{"formula": "Ca2H2S3", "sg": "P-3m1", "case": "ion: Ca, by: vacancy, directions: 1", "xc": "PBEsol (on a learned potential's structures, which DFT didn't relax again where its forces were small, with any size correction from that potential's own relaxations)", "migration barrier for vacancy-mediated Ca diffusion [eV]": 0.51}